Simulation summary

| Crystal | Theory | Result |
|---|---|---|
| RhH(CO)4 + CH3SH → Rh(CH3S)(CO)4 + H2 (gas-phase protonolysis) | ωB97X-D3(BJ) | Rh–H bond distance (reacting bond, first reactant) 1.58 angstrom; MBO(Rh–H) for the reacting bond in the first reactant 0.78; net charge on the Rh atom in reactant 1 by Hirshfeld partitioning 0.16 e; H–S bond length (reacting bond, second reactant) 1.34 angstrom; BO_Mayer(H–S) of the reacting bond in reactant 2 0.98 |
| Rh(PF3)4 + OH abstraction channel of the gas-phase O + RhH(PF3)4 reaction | ωB97X-D3(BJ) | Rh–H bond distance (reacting bond, first reactant) 1.59 angstrom; MBO(Rh–H) for the reacting bond in the first reactant 0.77; net charge on the Rh atom in reactant 1 by Hirshfeld partitioning -0.02 e |